Computed values

* InGa3As3Sb (space group No. 6), at the lattice parameters of InGa3P3Sb: PET-OMat-S (machine-learned potential) (remark: without LO-TO splitting) highest zone-center phonon 267 cm-1